Calculated properties

Within SevenNet-l3i5 (machine-learned potential), Co2Pd3 [R-3m] is found to have a softest optical mode frequency at q = 0 (negative if unstable) of 58.15 cm^-1.

F6SbTl [C2/m] was studied in PBEsol, where its softest optical mode frequency at q = 0 (negative if unstable) equals 23.38 cm^-1.

Al3In2Sb5 [Imm2] was studied in PET-MAD-S 1.6 (machine-learned potential), where its softest optical mode frequency at q = 0 (negative if unstable) equals 40.47 cm^-1.

KClF6 [R-3] was studied in PBEsol, where its softest optical mode frequency at q = 0 (negative if unstable) equals 50.92 cm^-1, its mean high-frequency relative permittivity equals 2.502, its zero-frequency electronic refractive index (directional average) equals 1.582 and its linear birefringence (e-ray index minus o-ray index) equals 0.039.

BaGe2NiSn [I4mm] was studied in PBEsol, where its softest optical mode frequency at q = 0 (negative if unstable) equals 88.52 cm^-1.

Within PET-OMat-S (machine-learned potential), Br2Cl4Tl2W [C2/m] is found to have a softest optical mode frequency at q = 0 (negative if unstable) of 16.92 cm^-1.

Within EAM (force field), Ag5Zr [P4/mmm] is found to have a softest optical mode frequency at q = 0 (negative if unstable) of 59.88 cm^-1.

Within PBEsol, CdNa2O4Ti [I-4] is found to have a softest optical mode frequency at q = 0 (negative if unstable) of 122.7 cm^-1.